Computed values

ZnMgSe2 [#115], Ni incorporated on the Zn sublattice (Ni(Zn)), alloy with an ordered atomic arrangement
functional: hybrid DFT (HSE06)
r_min(Ni–Se), charge state q = 0: 2.43 Å
Ni displacement from the ideal lattice site, charge state 0: 0.13 Å
r_min(Ni–Se), charge state q = -1: 2.43 Å
Ni displacement from the ideal lattice site, charge state -1: 0.07 Å

rhombohedral Bi2Se3 [#166], Ni incorporated on the Bi sublattice (Ni(Bi))
functional: hybrid DFT (HSE06)
remark: this charge state isn't settled
r_min(Ni–Se), charge state q = -1: 2.58 Å
Ni displacement from the ideal lattice site, charge state -1: 0.25 Å

Zn3MgSe4 [#215], Ni interstitial (Ni(i)), alloy with an ordered atomic arrangement
functional: hybrid DFT (HSE06)
r_min(Ni–Se), charge state q = +2: 2.43 Å
r_min(Ni–Se), charge state q = +1: 2.46 Å
r_min(Ni–Se), charge state q = 0: 2.36 Å